Simulation summary

At the PBE+D3(BJ) level, a two-dimensional crystal of 1T-platinum(IV) selenide (space group P-3m1, no. 164) (4 layers thick) shows a WF of 4.75 eV.
According to LDA, a (010) slab of TaNbP<sub>2</sub> (space group Imm2, no. 44) (d<sub>slab</sub> = 8.4 Å) has a WF of 4.66 eV.
According to PBEsol, a (100) slab of MoGeSi (space group I4mm, no. 107) (d<sub>slab</sub> = 6.6 Å) has a WF of 4.70 eV.
According to LDA, the (110) surface of CoRh (space group P4/mmm) (5.6 Å film) has a WF of 4.94 eV.